Calculated properties

- tetragonal ordered Hf2Sn0.5Ge0.5 (space group P4/mcc), (101) slab, 8.4 Å slab: r2SCAN average nearest-neighbor distance 2.792 angstrom, z_max − z_min of the slab's atomic positions 7.262 angstrom, separation of the closest pair of atoms 2.630 angstrom
- Ru2Co2CuAl5 (space group P4/mmm), (101) surface, 11.6 Å film: r2SCAN average nearest-neighbor distance 2.475 angstrom, z_max − z_min of the slab's atomic positions 11.03 angstrom, separation of the closest pair of atoms 2.395 angstrom
- monoclinic Hf3Ca2O8 (space group C2/m), (110) slab, 16.4 Å slab: r2SCAN average nearest-neighbor distance 2.061 angstrom, z_max − z_min of the slab's atomic positions 15.14 angstrom, separation of the closest pair of atoms 1.863 angstrom
- rhombohedral In2Au4Sb (space group R-3m), (10-11) slab, 9.3 Å slab: r2SCAN average nearest-neighbor distance 2.784 angstrom, z_max − z_min of the slab's atomic positions 7.923 angstrom, separation of the closest pair of atoms 2.730 angstrom
- rhombohedral GeSbTe3 (space group R-3), atomically thin sheet, 1-layer slab: HSE06+D3 average nearest-neighbor distance 2.648 angstrom, height difference Δz between the highest and lowest atoms 3.941 angstrom, unit cell dimension a 7.222 angstrom
- tetragonal Sn2Pd4La (space group P42/mnm), (001) slab, 4.2 Å slab: r2SCAN average nearest-neighbor distance 2.666 angstrom, z_max − z_min of the slab's atomic positions 3.153 angstrom, separation of the closest pair of atoms 2.619 angstrom
- orthorhombic NiPtFe4 (space group Pmmm), (110) slab, 4.2 Å slab: PBEsol average nearest-neighbor distance 2.393 angstrom, z_max − z_min of the slab's atomic positions 2.132 angstrom, separation of the closest pair of atoms 2.351 angstrom
- orthorhombic WNbSSe3 (space group Pmn21), atomically thin sheet, 4L: r2SCAN+D3(BJ) average nearest-neighbor distance 2.475 angstrom, height difference Δz between the highest and lowest atoms 22.49 angstrom, average spacing between neighboring layers 6.372 angstrom
- tetragonal SnCdRb2Te4 (space group I-42m), (100) slab, 8.8 Å slab: HSE06 average nearest-neighbor distance 3.013 angstrom, z_max − z_min of the slab's atomic positions 7.619 angstrom, separation of the closest pair of atoms 2.753 angstrom
- monoclinic ordered In0.5Ga0.5S (space group P21/m), (010) slab, 7.3 Å slab: HSE06 average nearest-neighbor distance 2.348 angstrom, z_max − z_min of the slab's atomic positions 6.602 angstrom, separation of the closest pair of atoms 2.152 angstrom
- ScSbSe3 (space group R3m), sheet, 1 layer: r2SCAN+D3(BJ) average nearest-neighbor distance 2.721 angstrom, height difference Δz between the highest and lowest atoms 6.535 angstrom, unit cell dimension a 3.944 angstrom
- monoclinic Nb2Ta9 (space group C2/m), (100) slab, 7.7 Å slab: r2SCAN average nearest-neighbor distance 2.709 angstrom, z_max − z_min of the slab's atomic positions 6.398 angstrom, separation of the closest pair of atoms 2.616 angstrom
- Ni3N (space group P6322), (11-20) surface, 9.1 Å film: r2SCAN average nearest-neighbor distance 1.835 angstrom, z_max − z_min of the slab's atomic positions 8.028 angstrom, separation of the closest pair of atoms 1.773 angstrom
- cubic InAgPdRh (space group F-43m), (110) slab, 6.7 Å slab: r2SCAN average nearest-neighbor distance 2.721 angstrom, z_max − z_min of the slab's atomic positions 4.766 angstrom, separation of the closest pair of atoms 2.681 angstrom
- monoclinic Mo2S2SeTe (space group Pm), atomically thin sheet, 3L: r2SCAN+D3(BJ) average nearest-neighbor distance 2.471 angstrom, height difference Δz between the highest and lowest atoms 16.77 angstrom, average spacing between neighboring layers 6.623 angstrom
- monoclinic RuSbAs (space group P21/c), (010) slab, 9.6 Å slab: r2SCAN average nearest-neighbor distance 2.485 angstrom, z_max − z_min of the slab's atomic positions 8.417 angstrom, separation of the closest pair of atoms 2.347 angstrom